r2SCAN meta-GGA predicts that a vacancy of Si next to interstitial F in 4H-SiC (P63mc) (4H polytype, charge -3, on the Si site with 4 C at 1.88 to 1.89 Å) (remark: such values missed their lab check) has an initial-state C 1s core-level binding energy shift relative to the pristine crystal for an atom 1.4 Å from the defect center of 0.36 eV, an initial-state C 1s ΔBE referenced to the defect-free host (1 atom, distance to defect center 2.5 Å, algebraic minimum over 2 nonequivalent sites at that distance) of -2.96 eV, a C 1s BE(defective) − BE(pristine), initial state only, single atom, higher-valued of 2 kinds of site at 2.5 Å from the defect centre of -2.81 eV, an initial-state C 1s core-level binding energy shift relative to the pristine crystal for an atom 2.6 Å from the defect center of -2.93 eV, a ΔE_B(Si 2p) relative to the perfect crystal (initial state, mean of 2 atoms 2.6 Å from the defect centre) of -1.08 eV and an initial-state Si 2p core-level binding energy shift relative to the pristine crystal for an atom 2.7 Å from the defect center of -1.07 eV.